HSE06 run on baddeleyite (O2Zr), Ge(Zr)-F(O) complex, charge 0, spin 1/2, on the O site with 3 Zr at a mean 2.09 Å, about C1 symmetry, nucleus: O with 1 Ge at 1.89 Å and 3 Zr at 2.18 to 2.32 Å, 1.89 Å from the atom with the most spin (remark: this charge is never the stable one) finished: smallest-magnitude principal value of the ¹⁷O hyperfine tensor = -23.9 MHz, oxygen-17 hyperfine interaction tensor eigenvalue with the middle absolute value = -23.9 MHz, ¹⁷O A-tensor eigenvalue of largest magnitude = -46.3 MHz, core-polarisation term of the isotropic ¹⁷O HFCC = 5.46 MHz
HSE06 run on hexagonal La2O3, O(i)-Si(La) complex, charge 0, spin 1/2, about C1 symmetry, nucleus: O with 1 O at 2.20 Å and 5 La at 2.49 to 2.84 Å, with the most spin (remark: this charge is never the stable one) finished: smallest-magnitude principal value of the ¹⁷O hyperfine tensor = -0.75 MHz, oxygen-17 hyperfine interaction tensor eigenvalue with the middle absolute value = -0.93 MHz, ¹⁷O A-tensor eigenvalue of largest magnitude = -257 MHz, core-polarisation term of the isotropic ¹⁷O HFCC = 74.9 MHz
HSE06 run on zircon (O4SiZr), H(i)-H(i) complex, charge +1, spin 1/2, about C1 symmetry, nucleus: O with 1 H at 0.99 Å, 1 Si at 1.69 Å and 2 Zr at 2.30 to 2.59 Å, 2.3 Å from the atom with the most spin (remark: this charge is never the stable one) finished: smallest-magnitude principal value of the ¹⁷O hyperfine tensor = 4.25 MHz, oxygen-17 hyperfine interaction tensor eigenvalue with the middle absolute value = 7.26 MHz, ¹⁷O A-tensor eigenvalue of largest magnitude = 7.62 MHz, core-polarisation term of the isotropic ¹⁷O HFCC = -0.01 MHz
HSE06 run on o-HfO2 (space group Pca2_1), O(i)-Zr(Hf) complex, charge -1, spin 1/2, about C1 symmetry, nucleus: O with 1 O at 2.00 Å and 4 Hf at 2.07 to 2.88 Å, part of the defect and with the most spin (remark: this charge is never the stable one; the electron may be partly the host's own) finished: smallest-magnitude principal value of the ¹⁷O hyperfine tensor = 25.3 MHz, oxygen-17 hyperfine interaction tensor eigenvalue with the middle absolute value = 26.5 MHz, ¹⁷O A-tensor eigenvalue of largest magnitude = -247 MHz, core-polarisation term of the isotropic ¹⁷O HFCC = 78.5 MHz
HSE06 run on HfO4Zr (space group Pc), Cr(Hf) defect, polar orthorhombic phase, Hf and Zr in alternate (001) planes, charge -1, spin 3/2, about C1 symmetry, nucleus: O with 1 Cr at 2.10 Å, 2 Zr at 2.13 to 2.30 Å and 1 Hf at 2.24 Å, 2.1 Å from the atom with the most spin finished: smallest-magnitude principal value of the ¹⁷O hyperfine tensor = 1.43 MHz, oxygen-17 hyperfine interaction tensor eigenvalue with the middle absolute value = 1.70 MHz, ¹⁷O A-tensor eigenvalue of largest magnitude = 4.39 MHz, core-polarisation term of the isotropic ¹⁷O HFCC = -0.44 MHz
HSE06 run on alpha-Al2O3 (space group R-3c), Zn on Al's site next to Zn on Al's site, charge -1, spin 1/2, about C1 symmetry, nucleus: O with 3 Al at 1.82 to 1.92 Å and 1 Zn at 1.95 Å, 2.65 Å from the atom with the most spin (remark: HSE06, which gave the structure, may spread the hole too far) finished: smallest-magnitude principal value of the ¹⁷O hyperfine tensor = 1.32 MHz, oxygen-17 hyperfine interaction tensor eigenvalue with the middle absolute value = 1.47 MHz, ¹⁷O A-tensor eigenvalue of largest magnitude = -14.6 MHz, core-polarisation term of the isotropic ¹⁷O HFCC = 4.14 MHz
HSE06 run on cubic In2O3, H(i)-C(O) complex, charge 0, spin 1/2, about C1 symmetry, nucleus: O with 4 In at 2.18 to 2.25 Å and 1 H at 2.19 Å, 2.83 Å from the atom with the most spin (remark: this charge is never the stable one) finished: smallest-magnitude principal value of the ¹⁷O hyperfine tensor = -8.70 MHz, oxygen-17 hyperfine interaction tensor eigenvalue with the middle absolute value = -8.73 MHz, ¹⁷O A-tensor eigenvalue of largest magnitude = -26.3 MHz, core-polarisation term of the isotropic ¹⁷O HFCC = 4.59 MHz
HSE06 run on B4 zinc monoxide, substitutional Tc on the Zn site, charge +1, spin 2, about Cs symmetry, nucleus: O with 3 Zn at 2.02 to 2.04 Å and 1 Tc at 2.05 Å, 2.05 Å from the atom with the most spin finished: smallest-magnitude principal value of the ¹⁷O hyperfine tensor = -2.49 MHz, oxygen-17 hyperfine interaction tensor eigenvalue with the middle absolute value = -2.88 MHz, ¹⁷O A-tensor eigenvalue of largest magnitude = 3.80 MHz, core-polarisation term of the isotropic ¹⁷O HFCC = 1.96 MHz
HSE06 run on α-quartz SiO2 (space group P3221), Mg on Si's site next to S on O's site, charge -1, spin 1/2, about C1 symmetry, nucleus: O with 2 Si at 1.61 Å, 3.45 Å from the atom with the most spin finished: smallest-magnitude principal value of the ¹⁷O hyperfine tensor = -1.51 MHz, oxygen-17 hyperfine interaction tensor eigenvalue with the middle absolute value = -1.54 MHz, ¹⁷O A-tensor eigenvalue of largest magnitude = -3.74 MHz, core-polarisation term of the isotropic ¹⁷O HFCC = 0.39 MHz
HSE06 run on beta-Ga2O3 (space group C2/m), O(i)-In(Ga) complex, charge -1, spin 1/2, on the Ga site with 6 O at a mean 2.00 Å, about C1 symmetry, nucleus: O with 3 Ga at 1.86 to 1.92 Å, 2.15 Å from the atom with the most spin (remark: this charge is never the stable one) finished: smallest-magnitude principal value of the ¹⁷O hyperfine tensor = -27.4 MHz, oxygen-17 hyperfine interaction tensor eigenvalue with the middle absolute value = -28.2 MHz, ¹⁷O A-tensor eigenvalue of largest magnitude = -117 MHz, core-polarisation term of the isotropic ¹⁷O HFCC = 24.8 MHz
HSE06 run on HfSiO4 (space group I41/amd), Cu on Hf's site, charge -2, spin 1/2, about C2v symmetry, nucleus: O with 1 Si at 1.63 Å and 2 Hf at 2.11 to 2.30 Å, 4.49 Å from the atom with the most spin, mean of 2 alike finished: smallest-magnitude principal value of the ¹⁷O hyperfine tensor = -1.38 MHz, oxygen-17 hyperfine interaction tensor eigenvalue with the middle absolute value = -1.42 MHz, ¹⁷O A-tensor eigenvalue of largest magnitude = -3.56 MHz, core-polarisation term of the isotropic ¹⁷O HFCC = 0.46 MHz
HSE06 run on MgO, Os(Mg) defect, charge +2, spin 1, about D4h symmetry, nucleus: O with 6 Mg at 2.09 to 2.13 Å, 3.62 Å from the atom with the most spin, mean of 8 alike finished: smallest-magnitude principal value of the ¹⁷O hyperfine tensor = -0.04 MHz, oxygen-17 hyperfine interaction tensor eigenvalue with the middle absolute value = 0.07 MHz, ¹⁷O A-tensor eigenvalue of largest magnitude = -0.52 MHz, core-polarisation term of the isotropic ¹⁷O HFCC = 0.05 MHz
HSE06 run on monoclinic GaInO4Zn (space group P2/m), Zn(Ga)-W(In) complex, Ga and Zn ordered in rows, charge 0, spin 1, on the In site with 6 O at a mean 2.19 Å, about Cs symmetry, nucleus: O with 1 Zn at 2.02 Å, 1 W at 2.03 Å and 2 In at 2.21 to 2.23 Å, 2.03 Å from the atom with the most spin, mean of 2 alike (remark: sensitive to the k-mesh) finished: smallest-magnitude principal value of the ¹⁷O hyperfine tensor = 0.04 MHz, oxygen-17 hyperfine interaction tensor eigenvalue with the middle absolute value = 1.00 MHz, ¹⁷O A-tensor eigenvalue of largest magnitude = -6.80 MHz, core-polarisation term of the isotropic ¹⁷O HFCC = 0.15 MHz
HSE06 run on Ge, O(i)-N(Ge) complex, at the measured lattice, charge 0, spin 1/2, about C1 symmetry, nucleus: O with 2 Ge at 1.77 to 1.80 Å, part of the defect, 3.48 Å from the atom with the most spin (remark: rough, as it's sensitive to the k-mesh) finished: smallest-magnitude principal value of the ¹⁷O hyperfine tensor = -1.84 MHz, oxygen-17 hyperfine interaction tensor eigenvalue with the middle absolute value = -2.01 MHz, ¹⁷O A-tensor eigenvalue of largest magnitude = -4.16 MHz, core-polarisation term of the isotropic ¹⁷O HFCC = 0.47 MHz
HSE06 run on alpha-quartz GeO2, Mg(Ge) defect, charge +1, spin 3/2, about C2 symmetry, nucleus: O with 1 Ge at 1.82 Å and 1 Mg at 1.97 Å, with the most spin, mean of 2 alike (remark: a lower, rearranged state exists; the ground state is unsure) finished: smallest-magnitude principal value of the ¹⁷O hyperfine tensor = 29.5 MHz, oxygen-17 hyperfine interaction tensor eigenvalue with the middle absolute value = 30.3 MHz, ¹⁷O A-tensor eigenvalue of largest magnitude = -104 MHz, core-polarisation term of the isotropic ¹⁷O HFCC = 37.7 MHz
HSE06 run on cassiterite (O2Sn), Al(Sn)-Al(Sn) complex, charge 0, spin 1, about C1 symmetry, nucleus: O with 2 Al at 2.12 to 2.17 Å and 1 Sn at 2.21 Å, with the most spin finished: smallest-magnitude principal value of the ¹⁷O hyperfine tensor = 39.7 MHz, oxygen-17 hyperfine interaction tensor eigenvalue with the middle absolute value = 41.2 MHz, ¹⁷O A-tensor eigenvalue of largest magnitude = -159 MHz, core-polarisation term of the isotropic ¹⁷O HFCC = 57.7 MHz
HSE06 run on rutile O2Ti, V(O)-Ga(Ti) complex, charge +2, spin 1/2, about C1 symmetry, nucleus: O with 1 Ga at 2.02 Å and 2 Ti at 2.14 to 2.18 Å, with the most spin finished: smallest-magnitude principal value of the ¹⁷O hyperfine tensor = 77.5 MHz, oxygen-17 hyperfine interaction tensor eigenvalue with the middle absolute value = 79.3 MHz, ¹⁷O A-tensor eigenvalue of largest magnitude = -319 MHz, core-polarisation term of the isotropic ¹⁷O HFCC = 114 MHz